Crystal; Case; Method; Remark; Reaction threshold energy from thermochemistry at 0 K [eV]
gas-phase dissociative electron attachment e⁻ + AsPhCl2 → AsCl2⁻ + Ph; -; B2GP-PLYP-D3(BJ)//ωB97X-D3(BJ); "not checked against measurements; a ground state's spin is unsure"; 1.47
gas-phase dissociative electron attachment e⁻ + Ni(CO)3(SMe2) → Ni(CO)2(SMe2)⁻ + CO; -; ωB97M-V//ωB97X-D3(BJ); "not checked against measurements; the double hybrid and the other functionals disagree"; 0.89
gas-phase dissociative ionization e⁻ + Me2SO → CH3SO + CH3⁺ + 2 e⁻; parent molecule: dimethyl sulfoxide; ωB97M-V//ωB97X-D3(BJ); not checked against measurements; 11.96
gas-phase dissociative electron attachment e⁻ + TaEtCl3 → TaCl3 + C2H5⁻; -; B2GP-PLYP-D3(BJ)//ωB97X-D3(BJ); "not checked against measurements; a ground state's spin is unsure"; 3.09